Computed values

We ran DFT-r2SCAN on GaS (space group R-3m, rhombohedral) (carriers: holes, per-atom: 0.05) and found that its superconducting Tc at 0.05 holes/atom (r2SCAN) is 0.2 K, its superconducting Tc from an anisotropic r2SCAN calculation at a hole concentration of 0.05 per atom is 0.2 K, its electron-phonon coupling strength calculated with r2SCAN at a hole concentration of 0.05 per atom is 0.35 and its logarithmic average phonon frequency ω_log at 0.05 holes per atom in r2SCAN is 12.9 meV.
When GeAs2Te4 (space group C2/m, monoclinic) (carriers: holes, per-atom: 0.05) is calculated with DFT-r2SCAN, the superconducting Tc at 0.05 holes/atom (r2SCAN) is 1.2 K, the superconducting Tc from an anisotropic r2SCAN calculation at a hole concentration of 0.05 per atom is 1.4 K, the electron-phonon coupling strength calculated with r2SCAN at a hole concentration of 0.05 per atom is 0.51 and the logarithmic average phonon frequency ω_log at 0.05 holes per atom in r2SCAN is 9.1 meV.
We ran DFT-r2SCAN on MgGe3Te4 (space group R3m) (carriers: holes, per-atom: 0.05) and found that its superconducting Tc at 0.05 holes/atom (r2SCAN) is 0.6 K, its superconducting Tc from an anisotropic r2SCAN calculation at a hole concentration of 0.05 per atom is 0.6 K, its electron-phonon coupling strength calculated with r2SCAN at a hole concentration of 0.05 per atom is 0.43 and its logarithmic average phonon frequency ω_log at 0.05 holes per atom in r2SCAN is 9.4 meV.
In the lab, InSb (like A5) shows a superconducting temperature of 4.8 K (quenched from 170 kbar into liquid nitrogen). When InSb (space group Pbam, orthorhombic) (carriers: holes, per-atom: 0.05) is calculated with DFT-r2SCAN, the superconducting Tc at 0.05 holes/atom (r2SCAN) is 0.0 K, the superconducting Tc from an anisotropic r2SCAN calculation at a hole concentration of 0.05 per atom is 0.0 K, the electron-phonon coupling strength calculated with r2SCAN at a hole concentration of 0.05 per atom is 0.22 and the logarithmic average phonon frequency ω_log at 0.05 holes per atom in r2SCAN is 7.7 meV.
When 2H-AlP (carriers: holes, per-atom: 0.05) is calculated with DFT-r2SCAN, the superconducting Tc at 0.05 holes/atom (r2SCAN) is 0.0 K, the superconducting Tc from an anisotropic r2SCAN calculation at a hole concentration of 0.05 per atom is 0.0 K, the electron-phonon coupling strength calculated with r2SCAN at a hole concentration of 0.05 per atom is 0.25 and the logarithmic average phonon frequency ω_log at 0.05 holes per atom in r2SCAN is 24.4 meV.
When Li2CaSn2Te4 (space group R-3m) (carriers: holes, per-atom: 0.05) is calculated with DFT-r2SCAN, the superconducting Tc at 0.05 holes/atom (r2SCAN) is 0.9 K, the superconducting Tc from an anisotropic r2SCAN calculation at a hole concentration of 0.05 per atom is 1.1 K, the electron-phonon coupling strength calculated with r2SCAN at a hole concentration of 0.05 per atom is 0.47 and the logarithmic average phonon frequency ω_log at 0.05 holes per atom in r2SCAN is 9.1 meV.
We ran DFT-r2SCAN on CdGe2Te2Br2 (space group P-3m1, trigonal) (carriers: holes, per-atom: 0.05) and found that its superconducting Tc at 0.05 holes/atom (r2SCAN) is 0.0 K, its superconducting Tc from an anisotropic r2SCAN calculation at a hole concentration of 0.05 per atom is 0.0 K, its electron-phonon coupling strength calculated with r2SCAN at a hole concentration of 0.05 per atom is 0.18 and its logarithmic average phonon frequency ω_log at 0.05 holes per atom in r2SCAN is 7.7 meV.
Experiment gives SiC (phase not stated, 6-layer polytype) a superconducting temperature of 1.45 K (polycrystal, 1.9e+21 carriers per cm³, heavily boron-doped, p-type; mixed 3C and 6H sample with unreacted Si, resistivity and ac susceptibility). We ran DFT-r2SCAN on SiC (space group P4_2/mnm, tetragonal) (carriers: holes, per-atom: 0.05) and found that its superconducting Tc at 0.05 holes/atom (r2SCAN) is 0.0 K, its superconducting Tc from an anisotropic r2SCAN calculation at a hole concentration of 0.05 per atom is 0.0 K, its electron-phonon coupling strength calculated with r2SCAN at a hole concentration of 0.05 per atom is 0.27 and its logarithmic average phonon frequency ω_log at 0.05 holes per atom in r2SCAN is 55.2 meV.
When CuSn2SbTe4 (space group R3m, rhombohedral) (carriers: holes, per-atom: 0.05) is calculated with DFT-r2SCAN, the superconducting Tc at 0.05 holes/atom (r2SCAN) is 0.6 K, the superconducting Tc from an anisotropic r2SCAN calculation at a hole concentration of 0.05 per atom is 0.6 K, the electron-phonon coupling strength calculated with r2SCAN at a hole concentration of 0.05 per atom is 0.46 and the logarithmic average phonon frequency ω_log at 0.05 holes per atom in r2SCAN is 7.1 meV.
When Y2CS (space group R-3m, rhombohedral) (carriers: holes, per-atom: 0.05) is calculated with DFT-r2SCAN, the superconducting Tc at 0.05 holes/atom (r2SCAN) is 0.0 K, the superconducting Tc from an anisotropic r2SCAN calculation at a hole concentration of 0.05 per atom is 0.0 K, the electron-phonon coupling strength calculated with r2SCAN at a hole concentration of 0.05 per atom is 0.23 and the logarithmic average phonon frequency ω_log at 0.05 holes per atom in r2SCAN is 25.7 meV.
We ran DFT-r2SCAN on Ag2HgSnS4 (space group I-42m, tetragonal) (carriers: holes, per-atom: 0.05) and found that its superconducting Tc at 0.05 holes/atom (r2SCAN) is 0.0 K, its superconducting Tc from an anisotropic r2SCAN calculation at a hole concentration of 0.05 per atom is 0.1 K, its electron-phonon coupling strength calculated with r2SCAN at a hole concentration of 0.05 per atom is 0.33 and its logarithmic average phonon frequency ω_log at 0.05 holes per atom in r2SCAN is 8.4 meV.
We ran DFT-r2SCAN on Ge2TeSe (space group R3m, rhombohedral) (carriers: holes, per-atom: 0.05) and found that its superconducting Tc at 0.05 holes/atom (r2SCAN) is 0.2 K, its superconducting Tc from an anisotropic r2SCAN calculation at a hole concentration of 0.05 per atom is 0.2 K, its electron-phonon coupling strength calculated with r2SCAN at a hole concentration of 0.05 per atom is 0.35 and its logarithmic average phonon frequency ω_log at 0.05 holes per atom in r2SCAN is 9.3 meV.
We ran DFT-r2SCAN on Al2BiP (space group I-42d) (carriers: holes, per-atom: 0.05) and found that its superconducting Tc at 0.05 holes/atom (r2SCAN) is 3.4 K, its superconducting Tc from an anisotropic r2SCAN calculation at a hole concentration of 0.05 per atom is 3.4 K, its electron-phonon coupling strength calculated with r2SCAN at a hole concentration of 0.05 per atom is 0.61 and its logarithmic average phonon frequency ω_log at 0.05 holes per atom in r2SCAN is 14.9 meV.
When GeAs (space group R3m, rhombohedral) (carriers: holes, per-atom: 0.05) is calculated with DFT-r2SCAN, the superconducting Tc at 0.05 holes/atom (r2SCAN) is 0.0 K, the superconducting Tc from an anisotropic r2SCAN calculation at a hole concentration of 0.05 per atom is 0.0 K, the electron-phonon coupling strength calculated with r2SCAN at a hole concentration of 0.05 per atom is 0.21 and the logarithmic average phonon frequency ω_log at 0.05 holes per atom in r2SCAN is 8.1 meV.